r2SCAN meta-GGA predicts that Hf5TaRu4 (P4/mmm) has a Hf 5d electron count per atom (filled states) of 2.9, a DOS-weighted average of E − EF over occupied Hf 5d states of -2.67 eV, a Ta 5d electron count per atom (filled states) of 4.0, a DOS-weighted average of E − EF over occupied Ta 5d states of -1.60 eV, a Ru 4d electron count per atom (filled states) of 7.4 and a DOS-weighted average of E − EF over occupied Ru 4d states of -2.75 eV. r2SCAN meta-GGA gives trigonal Ba3CaSn2O6 (P-3m1, #164) an O 2p electron count per atom (filled states) of 5.2 and an O 2p-band center vs. VBM (occupied states) of -2.27 eV. r2SCAN meta-GGA gives LaNiRhSnSb (P4/nmm) a La 5d electron count per atom (filled states) of 2.2, a DOS-weighted average of E − EF over occupied La 5d states of -2.63 eV, a La 4f electron count per atom (filled states) of 0.2, a DOS-weighted average of E − EF over occupied La 4f states of -1.78 eV, a Ni 3d electron count per atom (filled states) of 8.9 and a DOS-weighted average of E − EF over occupied Ni 3d states of -2.10 eV. r2SCAN meta-GGA predicts that tetragonal WMoSi4 (P4/mmm, #123) has a W 5d electron count per atom (filled states) of 5.5, a DOS-weighted average of E − EF over occupied W 5d states of -3.36 eV, a Mo 4d electron count per atom (filled states) of 5.7, a DOS-weighted average of E − EF over occupied Mo 4d states of -3.18 eV, a Si 3p electron count per atom (filled states) of 2.7 and a DOS-weighted average of E − EF over occupied Si 3p states of -4.99 eV. r2SCAN meta-GGA gives rhombohedral CaRuPd2Ga4 (R-3m, #166) a Ga 4p electron count per atom (filled states) of 2.2 and a DOS-weighted average of E − EF over occupied Ga 4p states of -3.47 eV. r²SCAN+U gives monoclinic NH4NiGa2(PO4)3·2H2O (C2/c, #15) a Ga 4s electron count per atom (filled states) of 0.5, a Ga 4s-band center vs. VBM (occupied states) of -7.65 eV, a Ga 4p electron count per atom (filled states) of 0.8, a Ga 4p-band center vs. VBM (occupied states) of -5.25 eV, a P 3p electron count per atom (filled states) of 1.1 and a P 3p-band center vs. VBM (occupied states) of -5.17 eV. r²SCAN+rVV10 gives orthorhombic indium sulfide (In2S3) (Cmc21, #36) an In 5s electron count per atom (filled states) of 0.9, an In 5s-band center vs. VBM (occupied states) of -5.75 eV, an In 5p electron count per atom (filled states) of 1.5, a S 3p electron count per atom (filled states) of 4.6 and a S 3p-band center vs. VBM (occupied states) of -1.98 eV. r²SCAN+rVV10 predicts that monoclinic Cs2ThPuS4 (P2/m, #10) has a Pu 5f electron count per atom (filled states) of 5.5, a DOS-weighted average of E − EF over occupied Pu 5f states of -0.74 eV, a S 3p electron count per atom (filled states) of 4.7 and a DOS-weighted average of E − EF over occupied S 3p states of -4.04 eV. r2SCAN meta-GGA predicts that orthorhombic Gd5Pt2In4 (Pbam, #55) has an In 5s electron count per atom (filled states) of 1.2, a DOS-weighted average of E − EF over occupied In 5s states of -5.64 eV, an In 5p electron count per atom (filled states) of 2.2 and a DOS-weighted average of E − EF over occupied In 5p states of -2.06 eV. r2SCAN meta-GGA gives triclinic Pd13As2 (P-1, #2) a Pd 4d electron count per atom (filled states) of 9.3, a DOS-weighted average of E − EF over occupied Pd 4d states of -2.57 eV, an As 4s electron count per atom (filled states) of 1.6, a DOS-weighted average of E − EF over occupied As 4s states of -12.20 eV, an As 4p electron count per atom (filled states) of 3.2 and a DOS-weighted average of E − EF over occupied As 4p states of -5.22 eV. r²SCAN+rVV10 predicts that triclinic C13H13AgN6O4 (P-1, #2) has a N 2p electron count per atom (filled states) of 3.0, a N 2p-band center vs. VBM (occupied states) of -5.71 eV, a H 1s electron count per atom (filled states) of 0.6 and a H 1s-band center vs. VBM (occupied states) of -6.12 eV. r2SCAN meta-GGA gives hexagonal Th6RuSn2 (P-62m, #189) a Sn 5s electron count per atom (filled states) of 1.3, a DOS-weighted average of E − EF over occupied Sn 5s states of -7.35 eV, a Sn 5p electron count per atom (filled states) of 2.7 and a DOS-weighted average of E − EF over occupied Sn 5p states of -2.11 eV. r²SCAN+rVV10 gives C14H10BrN3 (Cc) a C 2p electron count per atom (filled states) of 2.7, a C 2p-band center vs. VBM (occupied states) of -5.57 eV, a H 1s electron count per atom (filled states) of 0.7, a H 1s-band center vs. VBM (occupied states) of -6.81 eV, a N 2p electron count per atom (filled states) of 3.4 and a N 2p-band center vs. VBM (occupied states) of -4.99 eV. r²SCAN+rVV10 gives orthorhombic CsRb2IrCl6 (Pmmn, #59) a Cs 5p electron count per atom (filled states) of 6.0, a Cs 5p-band center vs. VBM (occupied states) of -7.99 eV, a Rb 4p electron count per atom (filled states) of 6.0, a Rb 4p-band center vs. VBM (occupied states) of -10.16 eV, an Ir 5d electron count per atom (filled states) of 7.4 and an Ir 5d-band center vs. VBM (occupied states) of -2.07 eV. r2SCAN meta-GGA gives cubic MnAuZn2 (Fm-3m, #225) a Mn 3d electron count per atom (filled states) of 5.7, a DOS-weighted average of E − EF over occupied Mn 3d states of -3.56 eV, an Au 5d electron count per atom (filled states) of 9.7, a DOS-weighted average of E − EF over occupied Au 5d states of -5.53 eV, a Zn 3d electron count per atom (filled states) of 10 and a DOS-weighted average of E − EF over occupied Zn 3d states of -7.97 eV. r2SCAN meta-GGA predicts that ZrRh7 (Fm-3m) has a Zr 4d electron count per atom (filled states) of 2.9, a DOS-weighted average of E − EF over occupied Zr 4d states of -3.44 eV, a Rh 4d electron count per atom (filled states) of 8.2 and a DOS-weighted average of E − EF over occupied Rh 4d states of -2.94 eV. r2SCAN meta-GGA gives monoclinic Ca2Co2Ga3 (C2/m, #12) a Co 3d electron count per atom (filled states) of 8.0, a DOS-weighted average of E − EF over occupied Co 3d states of -1.69 eV, a Ga 4s electron count per atom (filled states) of 1.3, a DOS-weighted average of E − EF over occupied Ga 4s states of -6.52 eV, a Ga 4p electron count per atom (filled states) of 2.6 and a DOS-weighted average of E − EF over occupied Ga 4p states of -2.82 eV. r2SCAN meta-GGA predicts that HfNiCu (I4mm) has a Hf 5d electron count per atom (filled states) of 3.3, a DOS-weighted average of E − EF over occupied Hf 5d states of -2.79 eV, a Ni 3d electron count per atom (filled states) of 8.8, a DOS-weighted average of E − EF over occupied Ni 3d states of -2.00 eV, a Cu 3d electron count per atom (filled states) of 9.6 and a DOS-weighted average of E − EF over occupied Cu 3d states of -3.62 eV. r2SCAN meta-GGA gives tetragonal TiV4Cr (P4/mmm, #123) a Ti 3d electron count per atom (filled states) of 3.0, a DOS-weighted average of E − EF over occupied Ti 3d states of -1.49 eV, a V 3d electron count per atom (filled states) of 3.9, a DOS-weighted average of E − EF over occupied V 3d states of -1.64 eV, a Cr 3d electron count per atom (filled states) of 5.2 and a DOS-weighted average of E − EF over occupied Cr 3d states of -1.71 eV. r2SCAN meta-GGA predicts that orthorhombic cesium difluorophosphate (CsPO2F2) (Pnma, #62) has a Cs 5p electron count per atom (filled states) of 6.0, a Cs 5p-band center vs. VBM (occupied states) of -5.15 eV, a P 3p electron count per atom (filled states) of 1.1, a P 3p-band center vs. VBM (occupied states) of -4.44 eV, an O 2p electron count per atom (filled states) of 5.0 and an O 2p-band center vs. VBM (occupied states) of -1.50 eV. r²SCAN+rVV10 predicts that hexagonal W2MoTe2S4 (P-6m2, #187) has a W 5d electron count per atom (filled states) of 4.9, a W 5d-band center vs. VBM (occupied states) of -4.58 eV, a Mo 4d electron count per atom (filled states) of 5.5, a Mo 4d-band center vs. VBM (occupied states) of -2.61 eV, a Te 5s electron count per atom (filled states) of 1.8 and a Te 5s-band center vs. VBM (occupied states) of -11.67 eV. r²SCAN+rVV10 predicts that trigonal NiPo2 (P-3m1, #164) has a Ni 3d electron count per atom (filled states) of 8.8, a DOS-weighted average of E − EF over occupied Ni 3d states of -2.30 eV, a Po 6p electron count per atom (filled states) of 4.1 and a DOS-weighted average of E − EF over occupied Po 6p states of -3.45 eV. r²SCAN+rVV10 predicts that AgRh2Te4 (Fd-3m) has a Te 5p electron count per atom (filled states) of 4.2 and a DOS-weighted average of E − EF over occupied Te 5p states of -3.39 eV. r2SCAN meta-GGA gives tetragonal BaSrZnN2 (I4mm, #107) a Ba 5p electron count per atom (filled states) of 5.9, a Ba 5p-band center vs. VBM (occupied states) of -12.13 eV, a Zn 3d electron count per atom (filled states) of 9.9, a Zn 3d-band center vs. VBM (occupied states) of -6.95 eV, a N 2p electron count per atom (filled states) of 4.7 and a N 2p-band center vs. VBM (occupied states) of -1.57 eV.